Calculated properties

Calculations on an N atom (bonded to 2 C and Al; accepting an H bond from O; one of 3 alike) of intact adsorbed Al(NEt2)3 on α-cristobalite SiO2(101) with 4.9 single silanols per nm² (coverage 0.61 per nm²) with HSE06 ΔSCF on r2SCAN+rVV10 geometries (remark: not checked against measurements; at best metastable, as a reacted form is lower) yield a core-level N 1s binding-energy shift (relative to N bonded to 2 C and Al in gaseous Al(NEt2)3) of 0.05 eV.
With r2SCAN ΔSCF on r2SCAN+rVV10 geometries, we obtain for a C atom (in C6H17HfN2O; bonded to 3 H and N; one of 2 alike) of the adsorbed product of the step O-Hf(NEtMe)3* + H2O → O-Hf(NEtMe)2(OH)* + HNEtMe (earlier: Hf(NEtMe)4 binds at O-H and loses NEtMe as HNEtMe) on amorphous HfO2 with a surface OH density of 6.7 nm⁻² (at a coverage of 0.84/nm²) (remark: not checked against measurements; one small patch, and a learned potential made the glass; the product may have lower forms) a core-level shift of C 1s, referenced to C bonded to 3 H and N in isolated Hf(NEtMe)4, mean of 4 such atoms of -1.15 eV, an initial-state C 1s binding energy shift vs. C bonded to 3 H and N in gas-phase Hf(NEtMe)4, mean of 4 such atoms of -0.44 eV and a ΔEFS for C 1s relative to C bonded to 3 H and N in gaseous Hf(NEtMe)4, mean of 4 such atoms of -0.71 eV.